Simulation summary

Q: What does r2SCAN+rVV10 give for the etch step (*O)3Si(CF3) + HF(g) + H2O(g) → (*O)3SiF + CHF3(g) + H2O(g) (HF replacing CF3, with H2O as the proton's relay) on OH-terminated SiO₂(101) (α-cristobalite, single silanols, 4.9 OH nm⁻²) (1.63 nm² surface cell)?
A: The equilibrium length of the product's new Si-F bond is 1.58 Å.

Task: estimate the r2SCAN+rVV10 result for the etch step F(g) → F (on its neighbour Si), with the surface's Si-Si parted (the first reaction of F• near the Si-Si back bond of (*Si)2(*SiH)SiF) on (2×1)-reconstructed Si(100) carrying one H on every dimer atom (1.18 nm² surface cell) (remark: its electronic state is in doubt).
Answer: d_Si-F (new bond, product) 1.66 Å

Task: estimate the r2SCAN+rVV10 result for the etch step (*N)3Si(NH2) + HF(g) + H2O(g) → (*N)2SiF(NH2) + *NH + H2O(g) (HF breaking the Si-N back bond, with H2O as the proton's relay) on β-Si₃N₄(10-10) with NH₂ and NH coverages of 4.5 and 4.5 nm⁻² (1.32 nm² surface cell).
Answer: equilibrium length of the product's new Si-F bond 1.62 Å and equilibrium length of the product's new N-H bond 1.02 Å